[PBE0-D3(BJ) on r²SCAN+rVV10 geometries] amorphous TiSi2O6 network, one Ar atom (remark: not checked against measurements; a learned potential made the glass): activation energy for permeation, from the gas phase to the top of the easiest path through the glass (median of 5 cells) = 1.43 eV